Calculated properties

1. monoclinic La2Co2Ni5B6 in C2/m, no. 12: GGA-PBE net magnetization 0.00 Bohr magnetons per atom
2. cubic Sr4PbFe3O12 in Im-3, no. 204: GGA-PBE net magnetization 0.60 Bohr magnetons per atom